Calculated properties

At the HISS level, a phosphorus-for-silicon substitution complexed with a tin-for-silicon substitution in α-quartz O₂Si (net magnetization 0 μB (q = +1), 1 μB (q = 0)) (remark: this method missed its lab check) shows a charge-state transition level (0/+) referenced to the VBM of 5.75 eV and a charge-state transition level (0/+) under the CBM of 3.22 eV.

According to rev-vdW-DF2, Ag substituting for Mo in free-standing monolayer 2H-MoSe₂ (remark: such values missed their lab check) has a charge-state transition level (0/+) referenced to the VBM of 0.14 eV, a charge-state transition level (0/+) under the CBM of 1.35 eV, a (+1/0) charge transition level relative to the vacuum level of -5.39 eV, a charge-state transition level (−/0) referenced to the VBM of 1.01 eV, a charge-state transition level (−/0) under the CBM of 0.49 eV and a (0/-1) charge transition level relative to the vacuum level of -4.53 eV.

According to HSE06, the CH-on-Se defect in unsupported monolayer GaSe (remark: such values missed their lab check) has a charge-state transition level (0/+) referenced to the VBM of 0.38 eV, a charge-state transition level (0/+) under the CBM of 2.46 eV, a (+1/0) charge transition level relative to the vacuum level of -5.93 eV, a charge-state transition level (−/0) referenced to the VBM of 0.71 eV, a charge-state transition level (−/0) under the CBM of 2.14 eV and a (0/-1) charge transition level relative to the vacuum level of -5.60 eV.

According to DD-RSH-CAM, argon at an interstitial site in alpha-quartz GeO₂ in No. 152 (remark: the carriers may be the host's own; a lower state may be missing; the guest may have taken a host atom's site; the host's gap may be too wide; this method missed its lab check) has a charge-state transition level (0/2+) referenced to the VBM of 2.71 eV and a charge-state transition level (0/2+) under the CBM of 5.67 eV.

At the HSE06 level, As substituting for Mo in free-standing monolayer 2H-MoS₂ (remark: such values missed their lab check) shows a charge-state transition level (0/+) referenced to the VBM of 0.26 eV, a charge-state transition level (0/+) under the CBM of 1.96 eV, a (+1/0) charge transition level relative to the vacuum level of -6.12 eV, a charge-state transition level (−/0) referenced to the VBM of 1.10 eV, a charge-state transition level (−/0) under the CBM of 1.12 eV and a (0/-1) charge transition level relative to the vacuum level of -5.27 eV.

According to r²SCAN+rVV10 with HSE06 band edges, a bismuth-for-selenium substitution in orthorhombic Sb₂Se₃ in No. 62 (Wyckoff position 4c, coordinated by 3 Sb at an average distance of 2.87 Å) (remark: spin-orbit coupling matters here, and is left out; a lower state may be missing; this method missed its lab check) has a charge-state transition level (−/+) referenced to the VBM of 0.82 eV and a charge-state transition level (−/+) under the CBM of 0.59 eV.

According to DD-r²SCAN, a germanium-for-silicon substitution complexed with hydrogen at an interstitial site in beta-N₄Si₃ in No. 176 (net magnetization 0 μB (q = +1), 1 μB (q = 0)) (remark: it has rearranged away from the named sites; one charge is never the lowest (negative U)) has a charge-state transition level (0/+) referenced to the VBM of 4.21 eV and a charge-state transition level (0/+) under the CBM of 2.74 eV.

At the HISS level, Ca on Y's site in cubic Y2O3 in Ia-3 (on the Y site with 6 O neighbours at a mean 2.28 Å, net spin 1 μB at charge 0 and 0 μB at charge -1) (remark: the same atoms are lower as another defect; this method missed its lab check) shows a charge-state transition level (−/0) referenced to the VBM of 1.14 eV and a charge-state transition level (−/0) under the CBM of 5.28 eV.